Calculated properties

1. SiO2 on 4H-SiC(11-20), C atom (bonded to 1 H at 1.09 Å and 3 Si at 1.86 Å; bonded to the added H; 2.2 Å into the 4H-SiC from the interface) at a Si vacancy with added 2 H (charge -2; 2.2 Å into the 4H-SiC from the interface) in a stack: DFT-HSE06 (remark: one small model of the interface) ground-state IAO charge of C -1.02 e